Computed values

Ga$_8$As$_7$S (space group #115) (well-separated dopants) was studied in GGA-PBEsol, where its closest separation of the S atom pair equals 5.685 Å.